formula, space group, case, method, remark, result
Al2SeS, -, "2D form, bilayer, parallel stacking, Se over S", PBE+D3(BJ), -, binding energy per unit area between the two layers 0.189 J m⁻²
TaS2, -, 2D form, PBE, -, vacuum work function 5.89 eV
PtSe2, -, "2D form, 180°-twisted bilayer with Se directly above non-interfacial Se", WC, doubtful, ionization potential (IP) 4.92 eV
Cs2Na2TeS, "P4mm, tetragonal", 1/1 SL, rSCAN, -, volume per atom 35.2 Å³ per atom
W2CrMoN4, "P-3m1, trigonal", 1/1 SL, MACE-MPA-0 (machine-learned potential), -, E_f -0.35 eV per atom
HfSeTe, -, 2D form, PBE+D3(BJ), -, unit cell dimension a 3.818 angstrom; mean distance to the closest neighbouring atom 2.740 angstrom; vertical distance between the top and bottom atoms 3.368 angstrom
GeSb2S4, -, "2D form, bilayer, parallel stacking, S over S", rev-vdW-DF2, -, unit cell dimension a 3.842 angstrom; mean distance to the closest neighbouring atom 2.656 angstrom; vertical distance between the top and bottom atoms 23.66 angstrom; center-to-center interlayer distance 13.60 angstrom
Ga4AsPSb2, "P-4m2, tetragonal", 1/1 SL, PET-OMat-S+D3(BJ) (machine-learned potential), -, compression modulus 60 GPa